Computed values

## C10H20F2N2O2Si2 in #14
r²SCAN+rVV10 results
electron mass (at 15° from c): 11 m_e
electron mass (at 15° from the normal to the bc plane): 16 m_e
electron mass (along b): 18 m_e

## In2GeTe in I-42d
r²SCAN+rVV10 results
electron mass (in the ab plane): 0.025 m_e
electron mass (along c): 0.032 m_e

## USn2Se4 in Pbam
r²SCAN+rVV10 results
electron mass (along b): 1.6 m_e
electron mass (along c): 2.1 m_e
electron mass (along a): 4.3 m_e

## Pr4O4(PO4)Cl in #31
r2SCAN results
electron mass (along a): 1.1 m_e
electron mass (along b): 2.9 m_e
electron mass (along c): 3.5 m_e

## BaV8O21 in #2
r2SCAN results
electron mass (along a): 0.63 m_e
electron mass (normal to the ac plane): 5.1 m_e

## Rb2OsBr5Cl in #107
r²SCAN+rVV10 results
electron mass (in the ab plane): 12 m_e
electron mass (along c): 5.6 m_e

## CsBeF3 in #62
r2SCAN results
electron mass (along c): 0.47 m_e
electron mass (along b): 0.56 m_e
electron mass (along a): 0.57 m_e

## CaLaO2I in #11
r²SCAN+rVV10 results
electron mass (along b): 0.68 m_e
electron mass (at 5° from c): 0.84 m_e
electron mass (at 5° from the normal to the bc plane): 6.4 m_e

## C14H8Cl2CuO4 in #14
r²SCAN+rVV10 results
electron mass (along b): 47 m_e

## Ra3CaPb2O6 in P-3m1
r2SCAN results
electron mass (in the ab plane): 0.50 m_e
electron mass (along c): 1.2 m_e

## C10H10O2S2 in #15
r²SCAN+rVV10 results
electron mass (along b): 1.7 m_e
electron mass (at 16° from the normal to the ab plane): 3.1 m_e
electron mass (at 16° from a): 4.2 m_e

## α-AgSO4 in #15
r2SCAN results
electron mass (at 2° from a): 1.3 m_e
electron mass (at 2° from the normal to the ab plane): 14 m_e
electron mass (along b): 20 m_e

## Li3Ca2IrO6 in #12
r2SCAN results
electron mass (at 5° from the normal to the ab plane): 7.3 m_e
electron mass (along b): 7.3 m_e
electron mass (at 5° from a): 12 m_e

## Zn2As2O7 in C2/c
r2SCAN results
electron mass (at 7° from [101]): 0.33 m_e
electron mass (across that direction): 0.35 m_e

## K2BiScTe4 in #10
r²SCAN+rVV10 results
electron mass (along b): 0.36 m_e
electron mass (along [101]): 1.5 m_e
electron mass (at 7° from [10−1]): 24 m_e

## Cs3HI2 in #164
r²SCAN+rVV10 results
electron mass (in the ab plane): 0.56 m_e
electron mass (along c): 0.50 m_e